Task: estimate the HSE06 (relaxed in HSE06) + transition-state theory with r2SCAN prefactors result for interstitial H in a non-crystalline In-Ga-Zn mixed oxide (In:Ga:Zn = 2:1:1 by moles of metal) (independent structural model 1 with 171 atoms) (remark: a learned potential made the glass; the activation energy is too high, to judge by measurements).
Answer: log10 of the defect's diffusivity in cm²/s (charge +1, at 100 °C) -16.0, log10 of the defect's diffusivity in cm²/s (charge +1, at 200 °C) -12.8, log10 of the defect's diffusivity in cm²/s (charge +1, at 300 °C) -10.8 and log10 of the defect's diffusivity in cm²/s (charge +1, at 400 °C) -9.3

Q: What does HSE06 (relaxed in HSE06) + transition-state theory with r2SCAN prefactors give for V_O defect in amorphous InGaZnO₄ with a low density of 5.24 g/cm³ (independent structural model 1 with 168 atoms) (remark: a learned potential made the glass; not checked against measurements; corrected for the glass's own relaxation)?
A: The log10 of the defect's diffusivity in cm²/s (at 100 °C, Fermi level at the conduction band minimum, with trapping at charge 0) is -25.2, the log10 of the defect's diffusivity in cm²/s (at 200 °C, Fermi level at the conduction band minimum, with trapping at charge 0) is -20.1, the log10 of the defect's diffusivity in cm²/s (at 300 °C, Fermi level at the conduction band minimum, with trapping at charge 0) is -16.8 and the log10 of the defect's diffusivity in cm²/s (at 400 °C, Fermi level at the conduction band minimum, with trapping at charge 0) is -14.5.

Q: What does HSE06 (relaxed in HSE06) + transition-state theory with r2SCAN prefactors give for H at an interstitial site in amorphous In-Zn oxide (In:Zn = 1:1 at. ratio) (mean across samples) (remark: a learned potential made the glass; the activation energy is too high, to judge by measurements)?
A: The log10 of the defect's diffusivity in cm²/s (charge +1, at 100 °C) is -17.4, the log10 of the defect's diffusivity in cm²/s (charge +1, at 200 °C) is -14.1, the log10 of the defect's diffusivity in cm²/s (charge +1, at 300 °C) is -11.9 and the log10 of the defect's diffusivity in cm²/s (charge +1, at 400 °C) is -10.4.

Q: What does DD-PBE0 + transition-state theory with r2SCAN prefactors give for O vacancy in amorphous In–Zn–O with a cation ratio In:Zn of 1:3 (independent structural model 1 with 153 atoms) (remark: a learned potential made the glass; not checked against measurements)?
A: The log10 of the defect's diffusivity in cm²/s (charge +2, at 100 °C) is -13.2, the log10 of the defect's diffusivity in cm²/s (charge +2, at 200 °C) is -10.7, the log10 of the defect's diffusivity in cm²/s (charge +2, at 300 °C) is -9.2 and the log10 of the defect's diffusivity in cm²/s (charge +2, at 400 °C) is -8.1.

Q: What does HSE06 + transition-state theory with r2SCAN prefactors give for interstitial H in amorphous Ga-Zn oxide (Ga:Zn = 1:1) (162-atom sample no. 4) (remark: a learned potential made the glass; the activation energy is too high, to judge by measurements)?
A: The log10 of the defect's diffusivity in cm²/s (charge +1, at 100 °C) is -17.6, the log10 of the defect's diffusivity in cm²/s (charge +1, at 200 °C) is -14.2, the log10 of the defect's diffusivity in cm²/s (charge +1, at 300 °C) is -12.0 and the log10 of the defect's diffusivity in cm²/s (charge +1, at 400 °C) is -10.5.

Task: estimate the r2SCAN + transition-state theory result for interstitial H in amorphous Ga-Zn oxide (Ga:Zn = 1:2) (156-atom sample no. 3) (remark: a learned potential made the glass; the activation energy is too high, to judge by measurements).
Answer: log10 of the defect's diffusivity in cm²/s (charge +1, at 100 °C) -17.8, log10 of the defect's diffusivity in cm²/s (charge +1, at 200 °C) -14.2, log10 of the defect's diffusivity in cm²/s (charge +1, at 300 °C) -11.9 and log10 of the defect's diffusivity in cm²/s (charge +1, at 400 °C) -10.3

Task: estimate the DD-PBE0 + transition-state theory with r2SCAN prefactors result for O vacancy in amorphous In–Zn–O with a cation ratio In:Zn of 5:1 (independent structural model 7 with 174 atoms) (remark: a learned potential made the glass; not checked against measurements; the highest saddle's energy is only estimated; corrected for the glass's own relaxation).
Answer: log10 of the defect's diffusivity in cm²/s (charge +2, at 100 °C) -13.9, log10 of the defect's diffusivity in cm²/s (charge +2, at 200 °C) -11.2, log10 of the defect's diffusivity in cm²/s (charge +2, at 300 °C) -9.5 and log10 of the defect's diffusivity in cm²/s (charge +2, at 400 °C) -8.3

Task: estimate the HSE06 + transition-state theory with r2SCAN prefactors result for O vacancy in amorphous In–Zn–O with a cation ratio In:Zn of 1:5 (independent structural model 6 with 150 atoms) (remark: a learned potential made the glass; not checked against measurements).
Answer: log10 of the defect's diffusivity in cm²/s (at 100 °C, Fermi level at the conduction band minimum, with trapping at charge 0) -16.2, log10 of the defect's diffusivity in cm²/s (at 200 °C, Fermi level at the conduction band minimum, with trapping at charge 0) -13.2, log10 of the defect's diffusivity in cm²/s (at 300 °C, Fermi level at the conduction band minimum, with trapping at charge 0) -11.3 and log10 of the defect's diffusivity in cm²/s (at 400 °C, Fermi level at the conduction band minimum, with trapping at charge 0) -10.0

Q: What does HSE06 (relaxed in HSE06) + transition-state theory with r2SCAN prefactors give for H at an interstitial site in amorphous In-Ga oxide (In:Ga = 2:1 at. ratio) (mean across samples) (remark: a learned potential made the glass; the activation energy is too high, to judge by measurements)?
A: The log10 of the defect's diffusivity in cm²/s (at 100 °C, Fermi level at the conduction band minimum, with trapping at charge -1) is -18.8, the log10 of the defect's diffusivity in cm²/s (at 200 °C, Fermi level at the conduction band minimum, with trapping at charge -1) is -15.1, the log10 of the defect's diffusivity in cm²/s (at 300 °C, Fermi level at the conduction band minimum, with trapping at charge -1) is -12.7 and the log10 of the defect's diffusivity in cm²/s (at 400 °C, Fermi level at the conduction band minimum, with trapping at charge -1) is -11.0.

Q: What does HSE06 + transition-state theory with r2SCAN prefactors give for an O vacancy in amorphous In-Ga-Zn oxide (In:Ga:Zn = 1:3:2) (168-atom sample no. 2) (remark: a learned potential made the glass; not checked against measurements)?
A: The log10 of the defect's diffusivity in cm²/s (charge +2, at 100 °C) is -27.3, the log10 of the defect's diffusivity in cm²/s (charge +2, at 200 °C) is -21.7, the log10 of the defect's diffusivity in cm²/s (charge +2, at 300 °C) is -18.0 and the log10 of the defect's diffusivity in cm²/s (charge +2, at 400 °C) is -15.5.

Task: estimate the HSE06 + transition-state theory with r2SCAN prefactors result for an O vacancy in amorphous In-Ga-Zn oxide (In:Ga:Zn = 2:3:1) (174-atom sample no. 3) (remark: a learned potential made the glass; not checked against measurements).
Answer: log10 of the defect's diffusivity in cm²/s (at 100 °C, Fermi level at the conduction band minimum, with trapping at charge 0) -20.7, log10 of the defect's diffusivity in cm²/s (at 200 °C, Fermi level at the conduction band minimum, with trapping at charge 0) -16.9, log10 of the defect's diffusivity in cm²/s (at 300 °C, Fermi level at the conduction band minimum, with trapping at charge 0) -14.4 and log10 of the defect's diffusivity in cm²/s (at 400 °C, Fermi level at the conduction band minimum, with trapping at charge 0) -12.7

Task: estimate the r2SCAN + transition-state theory result for H at an interstitial site in amorphous In-Ga oxide (In:Ga = 1:5 at. ratio) (independent structural model 4 with 180 atoms) (remark: a learned potential made the glass; the activation energy is too high, to judge by measurements).
Answer: log10 of the defect's diffusivity in cm²/s (at 100 °C, Fermi level at the conduction band minimum, with trapping at charge -1) -18.7, log10 of the defect's diffusivity in cm²/s (at 200 °C, Fermi level at the conduction band minimum, with trapping at charge -1) -15.1, log10 of the defect's diffusivity in cm²/s (at 300 °C, Fermi level at the conduction band minimum, with trapping at charge -1) -12.7 and log10 of the defect's diffusivity in cm²/s (at 400 °C, Fermi level at the conduction band minimum, with trapping at charge -1) -11.0

Task: estimate the HISS + transition-state theory with r2SCAN prefactors result for interstitial H in a non-crystalline In-Ga-Zn mixed oxide (In:Ga:Zn = 2:2:1 by moles of metal) (mean across samples) (remark: a learned potential made the glass; the activation energy is too high, to judge by measurements).
Answer: log10 of the defect's diffusivity in cm²/s (charge +1, at 100 °C) -19.9, log10 of the defect's diffusivity in cm²/s (charge +1, at 200 °C) -15.9, log10 of the defect's diffusivity in cm²/s (charge +1, at 300 °C) -13.3 and log10 of the defect's diffusivity in cm²/s (charge +1, at 400 °C) -11.5

Q: What does HSE06 + transition-state theory with r2SCAN prefactors give for interstitial H in amorphous In-Ga oxide (In:Ga = 1:2) (180-atom sample no. 8) (remark: a learned potential made the glass; the activation energy is too high, to judge by measurements)?
A: The log10 of the defect's diffusivity in cm²/s (charge +1, at 100 °C) is -23.4, the log10 of the defect's diffusivity in cm²/s (charge +1, at 200 °C) is -18.7, the log10 of the defect's diffusivity in cm²/s (charge +1, at 300 °C) is -15.6 and the log10 of the defect's diffusivity in cm²/s (charge +1, at 400 °C) is -13.3.

Task: estimate the r2SCAN + transition-state theory result for vacant O site in amorphous In–Ga–Zn oxide (In:Ga:Zn = 4:2:3) (independent structural model 2 with 168 atoms) (remark: a learned potential made the glass; not checked against measurements).
Answer: log10 of the defect's diffusivity in cm²/s (charge +2, at 100 °C) -15.1, log10 of the defect's diffusivity in cm²/s (charge +2, at 200 °C) -12.1, log10 of the defect's diffusivity in cm²/s (charge +2, at 300 °C) -10.2 and log10 of the defect's diffusivity in cm²/s (charge +2, at 400 °C) -8.9

Q: What does HSE06 + transition-state theory with r2SCAN prefactors give for vacant O site in amorphous In–Ga–Zn oxide (In:Ga:Zn = 3:2:1) (independent structural model 2 with 174 atoms) (remark: a learned potential made the glass; not checked against measurements; the highest saddle's energy is only estimated; corrected for the glass's own relaxation)?
A: The log10 of the defect's diffusivity in cm²/s (charge +2, at 100 °C) is -19.8, the log10 of the defect's diffusivity in cm²/s (charge +2, at 200 °C) is -15.8, the log10 of the defect's diffusivity in cm²/s (charge +2, at 300 °C) is -13.2 and the log10 of the defect's diffusivity in cm²/s (charge +2, at 400 °C) is -11.4.

Q: What does HISS + transition-state theory with r2SCAN prefactors give for vacant O site in amorphous In–Ga–Zn oxide (In:Ga:Zn = 5:1:3) (mean across samples) (remark: a learned potential made the glass; not checked against measurements)?
A: The log10 of the defect's diffusivity in cm²/s (charge +2, at 100 °C) is -21.6, the log10 of the defect's diffusivity in cm²/s (charge +2, at 200 °C) is -17.3, the log10 of the defect's diffusivity in cm²/s (charge +2, at 300 °C) is -14.5 and the log10 of the defect's diffusivity in cm²/s (charge +2, at 400 °C) is -12.6.

Q: What does HISS + transition-state theory with r2SCAN prefactors give for H at an interstitial site in amorphous Ga-Zn oxide (Ga:Zn = 5:1 at. ratio) (mean across samples) (remark: a learned potential made the glass; the activation energy is too high, to judge by measurements)?
A: The log10 of the defect's diffusivity in cm²/s (at 100 °C, Fermi level at the conduction band minimum, with trapping at charge -1) is -25.4, the log10 of the defect's diffusivity in cm²/s (at 200 °C, Fermi level at the conduction band minimum, with trapping at charge -1) is -20.3, the log10 of the defect's diffusivity in cm²/s (at 300 °C, Fermi level at the conduction band minimum, with trapping at charge -1) is -16.9 and the log10 of the defect's diffusivity in cm²/s (at 400 °C, Fermi level at the conduction band minimum, with trapping at charge -1) is -14.6.

Q: What does r2SCAN + transition-state theory give for vacant O site in amorphous In–Ga–Zn oxide (In:Ga:Zn = 1:2:1) (independent structural model 3 with 171 atoms) (remark: a learned potential made the glass; not checked against measurements; corrected for the glass's own relaxation)?
A: The log10 of the defect's diffusivity in cm²/s (charge +2, at 100 °C) is -21.9, the log10 of the defect's diffusivity in cm²/s (charge +2, at 200 °C) is -17.6, the log10 of the defect's diffusivity in cm²/s (charge +2, at 300 °C) is -14.7 and the log10 of the defect's diffusivity in cm²/s (charge +2, at 400 °C) is -12.7.

Task: estimate the r2SCAN + transition-state theory result for vacant O site in amorphous In–Ga–Zn oxide (In:Ga:Zn = 1:3:6) (independent structural model 5 with 154 atoms) (remark: a learned potential made the glass; not checked against measurements).
Answer: log10 of the defect's diffusivity in cm²/s (at 100 °C, Fermi level at the conduction band minimum, with trapping at charge 0) -22.7, log10 of the defect's diffusivity in cm²/s (at 200 °C, Fermi level at the conduction band minimum, with trapping at charge 0) -18.1, log10 of the defect's diffusivity in cm²/s (at 300 °C, Fermi level at the conduction band minimum, with trapping at charge 0) -15.1 and log10 of the defect's diffusivity in cm²/s (at 400 °C, Fermi level at the conduction band minimum, with trapping at charge 0) -13.1

Q: What does HSE06 (relaxed in HSE06) + transition-state theory with r2SCAN prefactors give for H at an interstitial site in amorphous In-Zn oxide (In:Zn = 2:1 at. ratio) (independent structural model 1 with 168 atoms) (remark: a learned potential made the glass; the activation energy is too high, to judge by measurements; the highest saddle's energy is only estimated)?
A: The log10 of the defect's diffusivity in cm²/s (charge +1, at 100 °C) is -17.3, the log10 of the defect's diffusivity in cm²/s (charge +1, at 200 °C) is -13.7, the log10 of the defect's diffusivity in cm²/s (charge +1, at 300 °C) is -11.5 and the log10 of the defect's diffusivity in cm²/s (charge +1, at 400 °C) is -9.9.

Q: What does HSE06 (relaxed in HSE06) + transition-state theory with r2SCAN prefactors give for O vacancy in amorphous Ga–Zn–O with a cation ratio Ga:Zn of 2:1 (mean across samples) (remark: a learned potential made the glass; not checked against measurements)?
A: The log10 of the defect's diffusivity in cm²/s (at 100 °C, Fermi level at the conduction band minimum, with trapping at charge 0) is -30.7, the log10 of the defect's diffusivity in cm²/s (at 200 °C, Fermi level at the conduction band minimum, with trapping at charge 0) is -24.4, the log10 of the defect's diffusivity in cm²/s (at 300 °C, Fermi level at the conduction band minimum, with trapping at charge 0) is -20.2 and the log10 of the defect's diffusivity in cm²/s (at 400 °C, Fermi level at the conduction band minimum, with trapping at charge 0) is -17.3.

Q: What does HISS + transition-state theory with r2SCAN prefactors give for amorphous Ga₂O₃ containing an H_i defect (independent structural model 7 with 180 atoms) (remark: a learned potential made the glass; the activation energy is too high, to judge by measurements)?
A: The log10 of the defect's diffusivity in cm²/s (charge +1, at 100 °C) is -20.2, the log10 of the defect's diffusivity in cm²/s (charge +1, at 200 °C) is -16.2, the log10 of the defect's diffusivity in cm²/s (charge +1, at 300 °C) is -13.6 and the log10 of the defect's diffusivity in cm²/s (charge +1, at 400 °C) is -11.8.

Task: estimate the DD-PBE0 + transition-state theory with r2SCAN prefactors result for interstitial H in amorphous In-Ga-Zn oxide (In:Ga:Zn = 2:1:3) (162-atom sample no. 7) (remark: a learned potential made the glass; the activation energy is too high, to judge by measurements).
Answer: log10 of the defect's diffusivity in cm²/s (charge +1, at 100 °C) -18.3, log10 of the defect's diffusivity in cm²/s (charge +1, at 200 °C) -14.7, log10 of the defect's diffusivity in cm²/s (charge +1, at 300 °C) -12.4 and log10 of the defect's diffusivity in cm²/s (charge +1, at 400 °C) -10.7